First-principles data

amorphous SiO2 on rutile SnO2(101), O atom (bonded to 2 Si at 1.62 to 1.63 Å with an angle of 152°; 5.0 Å into the amorphous SiO2 from the interface) in a stack / r2SCAN ΔSCF on HSE06 geometries (remark: atoms' shifts narrowly missed their lab check; one small model of the interface; includes this model's interface dipole) / core-level O 1s binding-energy shift (relative to the mean line inside the rutile SnO2) 1.24 eV
Ga substituting for one Co atom at a depth of 2.1 Å in Al/Co-terminated CoAl(110) / r2SCAN+rVV10 on rescaled rev-vdW-DF2 geometries (remark: the same calculation in rev-vdW-DF2 missed its lab check on pure metals; the slab may have a lower magnetic state; run without spin, though it may be magnetic; metastable, as a structure with a displaced host atom lies lower) / ΔE for host + GaH3(g) → host with Ga replacing one Co + 3/2 H2(g) + Co(s, ferromagnetic) -0.35 eV / impurity segregation energy, E(this site) − E(same site type 4.1 Å deep) -0.88 eV
SiI3* → SiI2* + I* on the Sc/Si-terminated ScSi(010) surface (lattice constants c < a < b) / harmonic transition-state theory on r2SCAN+rVV10//rev-vdW-DF2 (remark: the same calculation in rev-vdW-DF2 missed its lab check on barriers; the program warned about an electronic state; the saddle is mainly another motion than the bond's breaking; a reactant or product has no intact minimum; further bonds break past the saddle) / base-10 logarithm of the forward reaction rate constant in s⁻¹ at 200 °C 9.8 / base-10 logarithm of the forward reaction rate constant in s⁻¹ at 300 °C 10.3 / base-10 logarithm of the forward reaction rate constant in s⁻¹ at 400 °C 10.6
dissociation of adsorbed CH3C(CH2)N into adsorbed CH2C(CH2)N and H on the Ni/Si-terminated NiSi(111) surface / harmonic transition-state theory on RPBE//rev-vdW-DF2 / base-10 logarithm of the forward reaction rate constant in s⁻¹ at 200 °C 1.8 / base-10 logarithm of the forward reaction rate constant in s⁻¹ at 300 °C 3.6 / base-10 logarithm of the forward reaction rate constant in s⁻¹ at 400 °C 5.0
4H-silicon carbide, interstitial W atom (W(i)), 4H polytype, charge +1, spin 1/2, about C3v symmetry, nucleus: Si with 4 C at 1.83 to 1.88 Å, 3.99 Å from the atom with the most spin, mean of 3 alike / DD-PBE0 on HSE06 geometries / Voronoi spin population of the atom 0.007 electrons
gas-phase reaction MoOF4 + HOSiH2OSiH2OH → Mo(OSiH2OSiH2OH)(OH)F4, second reactant: a molecular model of a pair of neighbouring silanols; surface modeled: silica / transition-state theory with Eckart tunneling on PW6B95-D3(BJ)//ωB97X-D3(BJ) (ωB97X-V for some structures) (remark: not checked against measurements; a proton relay through the neighboring OH wasn't searched, and can be far lower) / log₁₀ of the second-order rate constant (cm³ molecule⁻¹ s⁻¹) in the infinite-pressure limit at 100 °C -26.3 / log₁₀ of the second-order rate constant (cm³ molecule⁻¹ s⁻¹) in the infinite-pressure limit at 200 °C -24.1 / log₁₀ of the second-order rate constant (cm³ molecule⁻¹ s⁻¹) in the infinite-pressure limit at 300 °C -22.7 / log₁₀ of the second-order rate constant (cm³ molecule⁻¹ s⁻¹) in the infinite-pressure limit at 400 °C -21.6
gaseous BMe(OMe)2, name: dimethoxy(methyl)borane / ωB97X-D3(BJ) / q_Hirshfeld(B) 0.26 e / Hirshfeld charge of the methyl ligand -0.07 e / Hirshfeld fragment charge of each methoxido ligand -0.10 e
Si(001)-(2×1):H surface, band of the symmetric B-H stretch of BH2 bonded to Ge and Si (one mode per cell) at the reacting site after the step BH3(g) + H* → BH2* + H2(g) (at a surface Ge atom next to Si), supercell cross-section 2.4 nm² / PBEsol (remark: not checked against measurements; the product may have lower forms; rough, from few k-points) / total in-plane IR intensity per cell (both components added) 140 km/mol
BiPd [#14], at the r2SCAN equilibrium geometry, lattice constants ordered a < c < b / r2SCAN + SOC / Fermi velocity averaged over the Fermi surface 5.61 ×10⁵ m/s
zinc-blende BP [F-43m], Cr on B's site, charge +1, 2 unpaired electrons, no free-carrier scattering, 1e20 defects/cm³ / HSE06 (partly with r2SCAN force constants) + T-matrix and Boltzmann transport (remark: the same calculation in r2SCAN missed its lab check on dopants that give free carriers; leaves out scattering by the defect's spin or reorientation; from a small supercell, whose images affect the defect strongly) / lattice thermal conductivity κ_L at 300 K in the mass-only approximation for defect scattering 233 W m-1 K-1 / κ_lat at 300 K with the defect modeled as a pure force-constant perturbation 185 W m-1 K-1
ZrO2(-111) (monoclinic, fluorinated surface, 18.0 F/nm²), reaction ZrBr2* + F* + SiBr4(g) → ZrBr3* + SiFBr3(g) at a top Zr atom (originally bonded to already come out onto the surface, 6.4 Å from its site, and has 6 F), 1.33 nm² cell of a rebuilt version of the surface / ωB97M-V//r2SCAN+rVV10 (remark: not checked against measurements; a state may be metastable; the surface has many rebuilt forms, and lower ones may exist; the surface is metastable, as it has a lower form) / reaction energy of the ligand uptake step -0.26 eV
gas-phase addition MoO2(acac)2 + H2 → Mo(acac)2(OH)2, acac: acetylacetonate / ωB97M-V//ωB97X-D3(BJ) (remark: not checked against measurements) / enthalpic barrier at 298 K from infinitely separated reactants along the singlet reaction path 184.0 kJ mol⁻¹